Computed values

When the TiAlSiN (10-10) surface [P6_3mc] (4.9 Å thick) is calculated with SOGGA (remark: doubtful: it includes the strain energy of another functional's geometry), the surface energy σ is 1.60 J m-2. When a nanosheet of NbInO3 [R-3] (4-layer) is calculated with HSE06, the calculated smallest valence-to-conduction band gap at the same k-point is 1.692 eV. We ran r2SCAN on a neutral W antisite on the Zn site in ZnPd6W [P4/mmm] (32-atom supercell) and found that its mean density of states in a window of roughly ±0.4 eV centred on E_F is 0.712 states/eV per atom. We ran PBEsol on a neutral O vacancy (site 1 of 4) in La5Sn2O12 [C2/m] (38-atom cell, from the pure elements) and found that its E_f is 0.51 eV. We ran HSE06 on a neutral H interstitial in Zr3AuC [Cmcm] (30-atom cell) and found that its mean density of states in a window of roughly ±0.4 eV centred on E_F is 0.446 states/eV per atom. When Bi8Cu3La4 [P-4m2] is calculated with r2SCAN, the a is 4.601 Å and the c lattice constant is 20.09 Å. We ran HSE06 on a neutral Si-on-Sn antisite in SnSi3 [Cm] (40-atom cell, Sn-rich) (remark: doubtful: it includes the strain energy of another functional's geometry) and found that its E_f is -0.63 eV. We ran r2SCAN on the Ni2CoMo (100) surface [I4/mmm] (8.7 Å thick) and found that its surface energy σ is 2.99 J m-2.